Computed values

amorphous In-Ga-Zn-O (In:Ga:Zn = 4:1:1), In atom (bonded to 5 O; 3.01 Å from the defect) at interstitial H (charge +1; as a hydroxyl; nearest metals Zn at 2.5 Å, In at 2.6 Å, Ga at 2.6 Å, In at 2.7 Å and In at 3.0 Å) / LAK on r²SCAN geometries (remark: such values missed their lab check, which had only other elements; a learned potential made the glass) / quadrupole coupling C_Q of ¹¹⁵In: -286 MHz
amorphous InGaZnO4 with a low mass density of 5.53 g cm⁻³, In atom (bonded to 6 O; 3.02 Å from the defect) at interstitial H (charge -1; as a hydroxyl; nearest metals Zn at 2.3 Å, In at 2.5 Å, In at 2.6 Å, In at 3.0 Å and Ga at 3.5 Å) / LAK on r²SCAN geometries (remark: such values missed their lab check, which had only other elements; a learned potential made the glass; metals trap two of the electrons, and in HSE06 such forms are almost never as stable as charge +1; includes a lasting rearrangement of the glass) / quadrupole coupling C_Q of ¹¹⁵In: 140 MHz